Simulation summary

Compound & Space group & Case & Theory & Remark & Result \\
\hline
3C-carborundum & - & Hf replacing C ($\mathrm{Hf_{C}}$), neutral, Hf relaxed off-center, resembling a vacancy-interstitial pair & PBEsol & from a small supercell, whose images affect the defect strongly & on-site IFC of Hf (softest axis) 12.6 eV/Å²; intermediate principal value of the onsite force-constant tensor Φ$_{ii}$ of the hafnium atom 33.1 eV/Å²; on-site IFC of Hf (stiffest axis) 33.1 eV/Å² \\
cubic boron monoarsenide & F$\bar{4}$3m, No. 216 & Hf replacing B ($\mathrm{Hf_{B}}$), q = +1, Hf displaced from the lattice site after relaxation & r²SCAN & - & on-site IFC of Hf (softest axis) 6.2 eV/Å²; intermediate principal value of the onsite force-constant tensor Φ$_{ii}$ of the hafnium atom 27.0 eV/Å²; on-site IFC of Hf (stiffest axis) 27.0 eV/Å² \\
β-trisilicon tetranitride & - & Hf replacing Si ($\mathrm{Hf_{Si}}$), charge-neutral & HSE06 & its small supercell probably lowers the symmetry & on-site IFC of Hf (softest axis) 29.0 eV/Å²; intermediate principal value of the onsite force-constant tensor Φ$_{ii}$ of the hafnium atom 36.4 eV/Å²; on-site IFC of Hf (stiffest axis) 43.5 eV/Å² \\
bixbyite In2O3 & Ia-3 & Hf on In's site, C2-symmetric In site, charge +1 & r²SCAN & - & on-site IFC of Hf (softest axis) 22.4 eV/Å²; intermediate principal value of the onsite force-constant tensor Φ$_{ii}$ of the hafnium atom 23.5 eV/Å²; on-site IFC of Hf (stiffest axis) 23.9 eV/Å² \\
ZB indium(III) phosphide & - & Hf replacing In ($\mathrm{Hf_{In}}$), q = +1 & HSE06 & - & Hf self-force constant (same in all directions) 14.2 eV/Å² \\
C (carbon) & Fd$\bar{3}$m, No. 227 & Hf substitutional ($\mathrm{Hf_{C}}$), charge-neutral & r²SCAN & - & on-site IFC of Hf (softest axis) 21.9 eV/Å²; intermediate principal value of the onsite force-constant tensor Φ$_{ii}$ of the hafnium atom 69.8 eV/Å²; on-site IFC of Hf (stiffest axis) 69.8 eV/Å² \\
zinc blende gallium(III) phosphide & F$\bar{4}$3m, No. 216 & Hf replacing Ga ($\mathrm{Hf_{Ga}}$), q = +1 & PBEsol & from a small supercell, whose images affect the defect strongly & Hf self-force constant (same in all directions) 15.0 eV/Å² \\
ZnInGaO4 & R3m & Hf on In's site, ordered model, charge +1 & HSE06 & - & on-site IFC of Hf (softest axis) 12.2 eV/Å²; intermediate principal value of the onsite force-constant tensor Φ$_{ii}$ of the hafnium atom 23.0 eV/Å²; on-site IFC of Hf (stiffest axis) 23.0 eV/Å² \\